- amorphous InGaZnO4, Ga atom (bonded to 4 O; 3.60 Å from the defect) at an O vacancy (charge +2; the missing O was bonded to 1 Ga and 2 Zn; nearest metals Zn at 2.6 Å, Zn at 2.8 Å, Zn at 2.9 Å, Ga at 2.9 Å and Ga at 3.5 Å): r²SCAN (remark: such values missed their lab check; a learned potential made the glass; the sign means little, as η is near 1) ⁷¹Ga quadrupolar coupling constant C_Q 19.7 MHz, η (EFG) 0.98